Computed values

When the (114) surface of Mn3Co4Al in I4/mmm is calculated with r²SCAN, the O adsorption energy (r2SCAN) is -1.10 eV, the C adsorption energy (r2SCAN) is 1.19 eV and the E_ads(C) − E_ads(O) (r2SCAN) is 2.29 eV. When the (001) surface of Mo3Si4 in I4/mmm (slab: large) is calculated with r²SCAN, the O adsorption energy (r2SCAN) is -0.46 eV. When the (131) surface of Fe5Pt in Cmmm (slab: large) is calculated with r²SCAN, the O adsorption energy (r2SCAN) is -1.188 eV. We ran r²SCAN on the (115) surface of TaNi15Sb4 in P4/mmm and found that its O adsorption energy (r2SCAN) is -1.37 eV, its N adsorption energy (r2SCAN) is -0.81 eV and its E_ads(N) − E_ads(O) (r2SCAN) is 0.567 eV. When the (111) surface of Cr23C6-type Co23B6 is calculated with r²SCAN, the O adsorption energy (r2SCAN) is -0.58 eV, the N adsorption energy (r2SCAN) is -0.88 eV and the E_ads(N) − E_ads(O) (r2SCAN) is -0.295 eV. We ran r²SCAN on the (131) surface of FeIr5 in Cmmm and found that its O adsorption energy (r2SCAN) is 0.24 eV, its r2SCAN E_ad(CO) is -2.24 eV and its r2SCAN adsorption energy of O relative to that of CO is 2.477 eV.